First-principles data

Task: estimate the r2SCAN+rVV10 result for IrNiHf₂ (Fm3̄m, no. 225) (remark: doubtful).
Answer: mean Fermi velocity 4.597 10⁵ m/s

Q: What does r2SCAN give for SnAg₃ (Pmm2, no. 25) (remark: doubtful)?
A: The mean Fermi velocity is 10.23 10⁵ m/s.

Task: estimate the LDA result for Ag₂InAu (P4mm, no. 99) (remark: doubtful).
Answer: mean Fermi velocity 10.43 10⁵ m/s

Task: estimate the PBEsol result for LuSi (Cmcm, no. 63) (remark: doubtful).
Answer: mean Fermi velocity 5.022 10⁵ m/s